Simulation summary

With DFT (PBEsol), we obtain for La4N3H3 (#10) a lattice constant a of 5.971 Å, a lattice constant b of 4.000 Å, a lattice constant c of 7.005 Å, a density of 5.965 g/cm³, a mean distance to the nearest neighbour of 2.437 Å and a β of the conventional cell of 91.90 °.

With rVV10, we obtain for a Cr atom occupying a Mo lattice site in ordered W0.5Mo0.5STe (#187) (under -1.6% of biaxial strain in the (0001) plane (on the ordered crystal's own axes), 1 in 4) a lattice constant a of 3.344 Å, a lattice constant c of 13.37 Å, a mean distance from the doped site to its 6 nearest neighbours of 2.396 Å and a change in volume per atom of -0.527 %.

With DFT (r2SCAN), we obtain for an O atom occupying a P lattice site (site 2 of 2) in ordered NbAs0.25P0.75 (#5) (16.7% O) a lattice constant a of 4.704 Å, a lattice constant b of 11.48 Å, a lattice constant c of 4.706 Å, a mean distance from the doped site to its 6 nearest neighbours of 2.496 Å and a change in volume per atom of -2.830 %.

Calculations on ordered VOCl0.5Br0.5 (#25) with PBE+D3(BJ) yield a lattice constant a of 3.369 Å, a lattice constant b of 3.757 Å, a lattice constant c of 8.016 Å, a density of 4.079 g/cm³, a mean distance to the nearest neighbour of 2.108 Å and a mean spacing of the layers of 8.016 Å.